At the DFT (PBEsol) level, orthorhombic WIrO5 (Amm2) shows a N(E) within ~0.2 eV of EF of 0.242 states/eV per atom.